| crystal | symmetry | method | intraband plasma frequency [eV] | root-mean-square Fermi velocity [×10⁵ m/s] | ρλ [×10⁻¹⁶ Ω m²] | smallest principal plasma frequency [eV] | ħω_p (max) [eV] | ρ0λ along the best axis [×10⁻¹⁶ Ω m²] |
|---|---|---|---|---|---|---|---|---|
| MgAu3In | Cm | r2SCAN | 6.43 | 11.5 | 14.4 | 5.98 | 7.22 | 11.6 |
| Mg16AgAl12 | R3m | r2SCAN | 4.24 | 6.53 | 19.4 | 4.05 | 4.33 | 18.8 |